DFT results

[r²SCAN] Mg2Ga [P-62m], cadmium substitutional on magnesium (next to 6 Ga and 6 Mg), 1-in-24 replacement: density of states within about 0.4 eV of the Fermi level = 0.380 states/eV per atom
[r²SCAN] La2Pt3InGa4 [C222], Cd substituting for Ga (site 1 of 3), 1 in 12: density of states within about 0.4 eV of the Fermi level = 0.545 states/eV per atom
[rev-vdW-DF2] W3VSe5Te3 [Pm]: density of states within about 0.4 eV of the Fermi level = 0.451 states/eV per atom
[mTASK] HfVPd3Te10 [P1], neutral missing tellurium atom (site 9 of 10), 30 atoms/cell: density of states within about 0.4 eV of the Fermi level = 0.422 states/eV per atom, spin polarisation near the Fermi level = 8.64 %, net spin moment of the cell = 2.806 μB, largest spin moment on one atom = 2.233 μB
[GGA-PBEsol] Zr2ZnSi [C2], hafnium substitutional on zirconium (next to 3 Si and 4 Zn), 1-in-14 replacement: density of states within about 0.4 eV of the Fermi level = 0.657 states/eV per atom
[r²SCAN] SrCr2P2 [I4/mmm] (remark: doubtful: it relaxed to a cell whose proportions differ from the given one's by over 8%): density of states within about 0.4 eV of the Fermi level = 0.585 states/eV per atom, largest spin moment on one atom = 2.878 μB
[HSE] A15 Nb3Al [Pm-3n], Ir substituting for Nb, 1 in 24: density of states within about 0.4 eV of the Fermi level = 0.811 states/eV per atom
[r2SCAN+SOC] V12Al3Sn [Pmmm], neutral Al vacancy (site 1 of 2), 32-atom cell: density of states within about 0.4 eV of the Fermi level = 1.217 states/eV per atom
[r2SCAN+SOC] U3Si (triuranium silicide) [I4/mcm], germanium substitutional on silicon, Ge doping level: 12.5%: density of states within about 0.4 eV of the Fermi level = 2.000 states/eV per atom
[MS-B86bl] Ca4MgIn3 [R-3m], Ag substituting for Mg, 1 in 4: density of states within about 0.4 eV of the Fermi level = 0.501 states/eV per atom
[PBEsol+D3] Sn6PbGeSi4 [C222]: density of states within about 0.4 eV of the Fermi level = 0.080 states/eV per atom
[rev-vdW-DF2] L12 VCo3, gold substitutional on cobalt, 1-in-24 replacement: density of states within about 0.4 eV of the Fermi level = 0.999 states/eV per atom